Simulation summary

SrPtAl (P-62m), lattice parameters set to CaPtAl values
functional: LDA
calculated energy gap: 0.00 eV

HfZrMoPt (P4mm)
functional: HSE06
calculated energy gap: 0.00 eV